{"compound": "InGa5Se2S4", "space_group": "Cm", "system": "isolated sheet, 1 layer thick", "method": "HSE06+D3", "remark": "doubtful", "IP [eV]": 6.67}
{"compound": "MoNi9Ga2", "space_group": "P4/mmm", "method": "r²SCAN+rVV10", "D(E) averaged from about 0.4 eV below to about 0.4 eV above E_F [states/eV per atom]": 0.675}
{"compound": "MoI3 (molybdenum triiodide)", "space_group": "Pmmn", "system": "neutral missing iodine atom (V(I)) (site 3 of 4), cell size N_atoms = 32", "method": "r²SCAN+rVV10", "net μ_spin per cell [μ_B]": 1, "largest on-site spin moment [μ_B]": 2.539}
{"compound": "Pt9Ag5Au", "space_group": "Cm", "method": "EAM (force field)", "shear sound speed (polycrystalline) [km s⁻¹]": 1.689, "θ_D from elastic constants [K]": 228.2}